DFT results

CuGaSiTe4 (space group I222) was studied in HSE06, where its volume per atom equals 31.9 Å³/atom.
NiPt3Si4 (space group Pm) was studied in r²SCAN, where its volume per atom equals 14.3 Å³/atom.
Within r²SCAN, MgAl3 (space group P63/mmc) is found to have a volume per atom of 17.3 Å³/atom.
Within r²SCAN+D4, ZnSiO2(OH)2 (space group Pc) is found to have a volume per atom of 9.8 Å³/atom.